Computed values

an optimally tuned hybrid (PBE-based) gives Ga2IBr (P-1) a tuned short-range Hartree–Fock exchange fraction of 31.5 % and a quadratic spread of the Wannier function used to tune the functional of 2.59 Å².
an optimally tuned hybrid (PBE-based) gives Lu2In4O9 (P-3c1) a tuned short-range Hartree–Fock exchange fraction of 25.8 % and a quadratic spread of the Wannier function used to tune the functional of 1.15 Å².